HSE06 predicts that a Ge dangling bond (backed by two O and one Ge) with added F near the interface of GeO2 on Ge(001) (model 2) (1.2 Å into the a-GeO2 from interface 1) (remark: one site in one model; the site was built around H, so may be tight; a lower structure may be missing; not checked against measurements) has a binding energy (positive = bound) relative to interstitial F located 8.8 Å into the Ge, with the Fermi level at the Ge valence band maximum of 1.92 eV, an Eb (relative to F_i at 8.8 Å depth in Ge, EF = EV + Eg/2 of Ge, positive if bound) of 2.14 eV and a binding energy with respect to the fluorine interstitial 8.8 Å deep in the germanium (positive when bound) for a Fermi level at the germanium conduction band edge of 1.81 eV.